Fe2CoPt2Ni3 (space group Pmmm, No. 47) was studied in PBEsol, where its longest center-to-vertex distance in the Pt coordination polyhedron equals 2.584 Å. PdPtCu2O4 (space group P2/m, No. 10) (-1% [001] uniaxial strain) was studied in r2SCAN, where its longest center-to-vertex distance in the Pt coordination polyhedron equals 1.918 Å and its ⟨ε⊥⟩ equals 0.448 %. Within PBEsol, MnFe3PtNi (space group Pmm2, No. 25) (at 5 GPa) (remark: doubtful) is found to have a longest center-to-vertex distance in the Pt coordination polyhedron of 2.591 Å and a volume change of -2.335 %. Ti3Co2PtSi3 (space group Cm, No. 8) (+2% [001] uniaxial strain) was studied in r2SCAN, where its longest center-to-vertex distance in the Pt coordination polyhedron equals 3.026 Å and its ⟨ε⊥⟩ equals -0.483 %. Pt2Sn3 (space group P2_1/m, No. 11) (under biaxial strain of +1.5% in the (010) plane) was studied in r2SCAN, where its longest center-to-vertex distance in the Pt coordination polyhedron equals 3.381 Å and its strain component in the direction normal to (010) equals -2.356 %. CrPt5 (space group Pm, No. 6) (-1.2% [010] uniaxial strain) was studied in PBEsol, where its longest center-to-vertex distance in the Pt coordination polyhedron equals 2.904 Å and its ⟨ε⊥⟩ equals 0.368 %. CoPt7Ge4 (space group Pm, No. 6) (under biaxial strain of +2% in the (001) plane) was studied in PBEsol, where its longest center-to-vertex distance in the Pt coordination polyhedron equals 3.303 Å and its strain component in the direction normal to (001) equals -2.522 %. Within PBEsol, YbPt5 (space group Cm, No. 8) (under biaxial strain of -1% in the (001) plane) is found to have a longest center-to-vertex distance in the Pt coordination polyhedron of 3.319 Å and a strain component in the direction normal to (001) of 0.939 %.